Calculated properties

Compound & Space group & Method & Elastic tensor component C$_{44}$ [GPa] & Elastic tensor component C$_{55}$ [GPa] & Elastic tensor component C$_{66}$ [GPa] & Elastic tensor component C$_{15}$ [GPa] & Elastic tensor component C$_{25}$ [GPa] & Elastic tensor component C$_{35}$ [GPa] \\
\hline
monoclinic CCl$_3$Th$_2$ & C2/m & r2SCAN+rVV10 & 16.7 & 15.2 & 23.0 & 2.8 & 8.3 & 17.3 \\